First-principles data

r2SCAN on HSE06 geometries run on baddeleyite-type hafnium(IV) oxide, Al incorporated on the Hf sublattice adjacent to Lu incorporated on the Hf sublattice (Al_Hf–Lu_Hf), charge -1, spin 1/2, about C1 symmetry, nucleus: Lu with 7 O at 2.13 to 2.57 Å, part of the defect, 2.57 Å from the atom with the most spin (remark: this charge is never the stable one; the isotropic part lacks core polarization) finished: isotropic ¹⁷⁵Lu hyperfine coupling a = 43.6 MHz, axial ¹⁷⁵Lu hyperfine coupling b (A∥ = a + 2b) = 10.6 MHz
r2SCAN run on titanium disilicide (TiSi2) in Fddd, orthorhombic, freestanding 0.62 nm (010) film, with a the shortest axis and c the longest, 9 atomic layers, both faces Si-terminated and cut 0.72 Å above the next Ti layer, with 4.9 F atoms/nm² adsorbed in an ordered layer on the top face, 300 K, current along [100] (remark: not checked against measurements) finished: ballistic conductance per width (Fermi level shifted by -0.2 eV) = 2.82 G₀/nm, ballistic conductance per width (Fermi level shifted by -0.1 eV) = 2.42 G₀/nm, ballistic conductance per width (Fermi level shifted by +0.1 eV) = 2.46 G₀/nm, ballistic conductance per width (Fermi level shifted by +0.2 eV) = 3.13 G₀/nm
HSE06 ΔSCF on r2SCAN+rVV10 geometries run on hydroxylated wurtzite ZnO(0001) (5.6 bridging OH/nm²), surface Zn atom (bonded to 5 O; 1.2 Å below the adsorbate-free surface's top heavy atom; one of 2 alike) beside the adsorbed product of the step O-H* + O-InMe2* → (O)2InMe* + CH4 (earlier: InMe3 binds at O-H and loses Me as CH4), coverage 0.92 per nm² (remark: its lab check passed, but had no case like this; the slab has an unscreened polarization field; the slab's own field lowers the top's lines by roughly 0.2 eV against the substrate's; its calibration, in a metal, may not carry over; the product may have lower forms) finished: core-level Zn 2p3/2 binding energy (from the vacuum level of the adsorbate-free surface, calibrated to one measured line) = 1023.96 eV
PBEsol on HSE06 geometries run on gallium mononitride (GaN), Ir incorporated on the Ga sublattice (Ir_Ga), charge +1, spin 1/2, about Cs symmetry, nucleus: Ga with 4 N at 1.94 to 1.99 Å, 3.25 Å from the atom with the most spin, mean of 2 alike finished: quadrupole coupling eQVzz/h of ⁶⁹Ga = 12.2 MHz, net spin on the atom (in its Voronoi cell) = 0.011 electrons
r2SCAN run on an extra Cl atom in amorphous Ta4N, in one cell, at the most stable site, with nearby atoms Ta 2.42, Ta 2.48, Ta 2.48, Ta 2.49, Ta 2.63, N 2.70, Ta 2.74 Å away, without zero-point energy (remark: not checked against measurements; a most stable site has a host atom moved to another place, and a lower one may have been missed; a learned potential made the glass) finished: solution energy at the most stable site (per atom, from Cl2 gas) = -0.70 eV
RPBE//rev-vdW-DF2 run on Mo(C6H6)2_ads on molybdenum (321) (remark: the same calculation in rev-vdW-DF2 missed its lab check; an adsorbate's ring lies on the surface, and has nearly left its metal) finished: adsorption energy (negative if bound) = -2.62 eV
r2SCAN+rVV10 run on amorphous LaAlO3, one H2O molecule, at one cell's lowest site, centred 2.28 Å from the nearest atom of the undisturbed glass, closest contact H to O 1.51 Å (remark: not checked against measurements; a learned potential made the glass; for the intact gas, which may also react with the glass; a structure isn't fully relaxed) finished: solution energy (from the free gas, negative if bound) = -1.20 eV, zero-point correction to the solution energy = 0.09 eV
r2SCAN+rVV10 run on Sb_4 on Ru(0001)-(2×2)-O (0.25 ML, hcp sites), lowest form found, unreacted with the surface (remark: this method missed its lab check; rests on an intact structure that is metastable against reacting with the surface; the slab's magnetism may be an artefact) finished: energy to split into adsorbed clusters of 2 and 2 atoms = -0.40 eV
HISS run on •Ga≡As3 defect near the HfO2/GaAs(110) interface, 1.0 Å into the GaAs from interface 1, the upper (110) face of GaAs against HfO2, total charge 0, reaction: Ga• + H2 → Ga-H + H (remark: one path at one site in one model; an end point may not be fully relaxed; not checked against measurements) finished: reaction energy from separated reactants to separated products = 1.33 eV
LAK on r2SCAN geometries run on amorphous In-Zn oxide (In:Zn = 1:5), O atom (bonded to 1 In and 3 Zn; 3.09 Å from the defect) at an O vacancy holding two H (charge +2; as one H on metal and a hydroxyl; the missing O was bonded to 4 Zn; nearest metals Zn at 1.7 Å, Zn at 2.0 Å, Zn at 2.2 Å, Zn at 2.6 Å and In at 3.1 Å) (remark: such values missed their lab check; a learned potential made the glass; includes a lasting rearrangement of the glass) finished: quadrupole coupling C_Q of ¹⁷O = 2.30 MHz
B3LYP-D4/C-PCM with 12 explicit outer waters run on [Mg(C4H3O6)(H2O)4]⁻ dissolved in water, octahedral, singlet, ligand bound by 1 alcohol O and 1 alcohol OH, protonated at coordinated alcohol O; ligand, in any protonation state: L-tartrate finished: mean bond length from Mg to the ligand's alcohol O = 2.034 Å, mean bond length from Mg to the ligand's alcohol OH = 2.135 Å, mean bond length from Mg to water = 2.102 Å, number of hydrogen bonds donated to the outer waters = 6, number of hydrogen bonds accepted from the outer waters = 8
PBE0-D3(BJ)/SMD//B3LYP-D4 run on the aqueous cleavage of the Ta-O bond of TaO(OH)2-OTaO(OH)2 (a cluster model of Ta2O5) by H3PO4, no further explicit waters, etchant at 1 mol/L, a path on which the metal first binds the new group (remark: this method missed its lab check; includes the metal's uptake of water; the metal may hold too few waters; forms with a further bridge, which can be much lower, were left out) finished: Gibbs energy of the product complex relative to the separated reactants (25 °C) = -29.0 kJ/mol
rev-vdW-DF2 run on the reaction Ta(CH3)(NH)Cl* → Ta(CH3)Cl* + NH* on N-terminated ε-TaN(10-11) (remark: this method puts whole depositions too far uphill) finished: reaction energy (each species adsorbed separately) = 0.45 eV
r2SCAN ΔSCF on r2SCAN+rVV10 geometries run on clean CoSi2(111) surface with Si–Co–Si trilayer termination, surface Si atom (bonded to 3 Co and 2 Si, and to I of the adsorbate; 0.1 Å below the adsorbate-free surface's top heavy atom; one of 2 alike) beside intact adsorbed SiI4, coverage 0.91 per nm² (remark: its lab check passed, but had no case like this; at best metastable, as a reacted form is lower) finished: core-level Si 2p3/2 binding energy (from the Fermi level, calibrated to one measured line) = 99.05 eV, core-level Si 2p3/2 binding-energy shift (relative to the substrate's own line) = -0.34 eV, initial-state part of the Si 2p3/2 shift (relative to the substrate's own line) = -0.10 eV, final-state (screening) part of the Si 2p3/2 shift (relative to the substrate's own line) = -0.24 eV
PBEsol run on volume diffusion of H in fcc Cu (remark: the same calculation in r2SCAN missed its lab check) finished: migration barrier of the interstitial H = 0.40 eV
TASK run on an O vacancy with added 2 H near the interface of amorphous Al2O3 on SnO(001), 1.1 Å into the amorphous Al2O3 from interface 1 (remark: one site in one model; one charge is only metastable; the same calculation in HSE06 missed its lab check) finished: transition level above valence band of SnO (+2/0) = -0.84 eV
r2SCAN run on amorphous In-Ga-Zn-O (In:Ga:Zn = 4:1:1), O atom (bonded to 1 In, 1 Ga and 1 Zn; to 1 In, 1 Ga and 2 Zn without the defect; 3.32 Å from the defect) at an O vacancy (charge +2; the missing O was bonded to 3 In; nearest metals In at 2.3 Å, In at 2.5 Å, In at 2.8 Å, In at 3.0 Å and In at 3.1 Å) (remark: not checked against measurements; a learned potential made the glass; without the cell's charged background, about 0.2 eV higher per unit of positive charge; with the core hole its sign may differ) finished: initial-state O 1s binding-energy shift (relative to its element's mean in the defect-free film) = 0.65 eV, initial-state O 1s binding-energy shift (relative to the same atom without the defect) = -0.03 eV
DD-r2SCAN run on elemental silicon (Si), S on a lattice site adjacent to S on a lattice site (S_Si–S_Si), net spin 1 μB at charge +1 and 0 μB at charge 0 (remark: depends on the cell's size; such barriers missed their lab check, and real ones can be far lower) finished: Marcus capture barrier (electron capture at charge +1) = 0.42 eV
PBEsol run on isolated Mg adatom on a 1T-SnS2 monolayer, including any reaction with the surface (remark: the same calculation in r2SCAN+rVV10 missed its lab check; it reacts with the surface, and a lower structure may well be missing) finished: binding energy against the free atom (positive if bound) = 2.26 eV
r2SCAN+rVV10 run on a single Au adatom on Au(111) under 3% of biaxial tension (remark: not checked against measurements) finished: hopping diffusion barrier in the easiest direction = 0.174 eV
r2SCAN+rVV10 run on freestanding (001)-oriented monoclinic ZrO2 (P21/c) thin film with a thickness of 6 cation layers, 2×1 cell, bare, doped with 2 La for Zr and 1 O vacancy per 54 Å² cell, dopants in the outermost cation layer (remark: not checked against measurements; includes a lasting rearrangement of the host) finished: mean change on doping in the bond vectors of cation layer 1 (counted from the face near the dopants) = 1.16 Å, mean change on doping in the bond vectors of cation layer 2 (counted from the face near the dopants) = 0.30 Å, mean change on doping in the bond vectors of cation layer 3 (counted from the face near the dopants) = 0.14 Å, mean change on doping in the bond vectors of cation layer 4 (counted from the face near the dopants) = 0.07 Å, mean change on doping in the bond vectors of cation layer 5 (counted from the face near the dopants) = 0.04 Å, mean change on doping in the bond vectors of cation layer 6 (counted from the face near the dopants) = 0.03 Å
r2SCAN run on alpha-Al2O3 in R-3c, Ga on Al's site next to Zr on Al's site, in its lowest form at each charge (remark: not checked against measurements) finished: transition level above valence band (+1/-1) = 5.27 eV, pressure coefficient of the transition level's height above the valence band (+1/-1) = 26 meV/GPa, pressure coefficient of the transition level's depth below the conduction band (+1/-1) = 23 meV/GPa
PBEsol on HSE06 geometries run on bixbyite diindium trioxide in Ia-3, cubic, N incorporated on the O sublattice adjacent to Ti incorporated on the In sublattice (N_O–Ti_In), charge +1, spin 1/2, on the In site with 6 O at a mean 2.19 Å, about C1 symmetry, nucleus: In with 5 O at 2.09 to 2.20 Å and 1 N at 2.50 Å, 2.5 Å from the atom with the most spin (remark: this charge is never the stable one; the isotropic part lacks core polarization) finished: isotropic ¹¹⁵In hyperfine coupling a = -151 MHz, axial ¹¹⁵In hyperfine coupling b (A∥ = a + 2b) = 9.11 MHz
HSE06 ΔSCF run on amorphous Al2O3 on amorphous InGa3Zn2O8, Al atom (bonded to 5 O at 1.81 to 2.11 Å; 2.0 Å from the defect's centre; 2.5 Å into the amorphous Al2O3 from the interface) at an O vacancy (charge 0; 1.9 Å into the amorphous Al2O3 from the interface) in a stack (remark: atoms' shifts narrowly missed their lab check; one small model of the interface; the frozen core made Al's shifts 12% off in test molecules) finished: core-level Al 2p binding-energy shift (relative to the mean line inside the amorphous Al2O3 without the defect) = 0.79 eV
r2SCAN run on W2N in I41/amd, Si migration by the interstitial mechanism finished: Bader charge of Si (in the lowest state) = -0.08 e, magnetic moment of Si (in the lowest state) = 0 μB, relaxation volume (in the lowest state) = 22.0 Å³, shortest Si-W distance (in the lowest state) = 2.23 Å, shortest Si-N distance (in the lowest state) = 2.83 Å
PW6B95-D3(BJ)//ωB97X-D3(BJ) run on vapor-phase conversion of IrCl(CO)3 and SiCl3 into Ir(CO)3 and SiCl4 by an abstraction mechanism (remark: the same calculation in ωB97M-V missed its lab check on activation energies; strong spin-orbit coupling is left out) finished: activation enthalpy at 298 K (from separated reactants, doublet path) = -55.8 kJ/mol
G0W0@ωB97X-D3(BJ)//ωB97X-D3(BJ) run on gaseous TiCl3(OH), name: trichloro(hydroxo)titanium (remark: not checked against measurements) finished: binding energy of occupied level 7 (counted from the highest, with levels of like energy grouped) = 13.8 eV, binding energy of occupied level 8 (counted from the highest, with levels of like energy grouped) = 18.2 eV, binding energy of occupied level 9 (counted from the highest, with levels of like energy grouped) = 24.7 eV, binding energy of occupied level 10 (counted from the highest, with levels of like energy grouped) = 31.5 eV
r2SCAN run on wurtzite-structure CdS (P6₃mc) with an Br concentration of 1.2×10²¹ cm⁻³, i.e. 6.25% of the S replaced, periodic array of neutral dopants, at the undoped r2SCAN+rVV10 lattice, no spin-orbit coupling (remark: the same calculation in HSE06 missed its lab check) finished: rise of the absorption edge (undoped host with as many electrons in rigid bands) = 1.576 eV, optical effective mass (undoped host with as many electrons in rigid bands) = 0.508 m_e, unscreened plasma energy (undoped host with as many electrons in rigid bands) = 1.84 eV
rev-vdW-DF2 run on Nb_Mo in MoSi2(112) (tetragonal, Si-terminated, site depth 1.1 Å) (remark: this method missed its lab check on pure metals) finished: substitution energy (Nb taken from solid Nb, Mo returned to solid Mo) = 0.01 eV, segregation energy (from the like site 5.0 Å deep, negative if this site is favored) = -0.23 eV
r2SCAN run on Mg segregated at the Σ3 (111)[1-10] symmetric tilt grain boundary in fcc Ir, substituting for Ir 2.2 Å from the boundary plane, one solute atom per 0.77 nm² (remark: this method missed its lab check) finished: segregation energy from a substitutional site in bulk Ir (negative if bound) = -0.15 eV
RPBE run on Sb-on-Si substitution at the tetragonal-MoSi2(110)/wurtzite-AlN(000-1) coincidence interface, N-terminated on the AlN side, one solute atom per 0.71 nm², matched at 4:9 surface cells, rotated by 0.1°, AlN strained by -2.8% and -3.1% (remark: the same calculation in r2SCAN missed its lab check; an idealized interface, with no sites tried inside the AlN; may depend strongly on the coverage; the conductor would break within itself first; the fracture surfaces are metastable) finished: Rice-Wang change in the work of separation per solute atom (negative if embrittling) (solute on the MoSi2 fracture surface) = -1.92 eV
r2SCAN molecular dynamics run on initially bare β-Si3N4(10-10), then modified (2 N replaced by 3 O: 0.8 per nm²), recoil ejection of SiO from the surface, kick along the outward normal to the group SiO as a whole with ligands that it shared with its neighbours, which has 3 Si-N and 1 O-Si bonds to the surface and whose Si lies 1.21 Å below the highest atom, 1.32 nm² cell at 0 K (remark: not checked against measurements) finished: outward kinetic energy left to the SiO once it has escaped (estimated after a recoil of 14.74 eV) = 0.76 eV, outward kinetic energy left to the SiO once it has escaped (estimated after a recoil of 17.13 eV) = 4.04 eV